PBEsol predicts that CaMg3Pt2Ga2 (P3m1) has a density of 6.94 g/cm³, an energy above competing phases of 47 meV/atom and a states at Fermi level of 0.35 per eV per atom.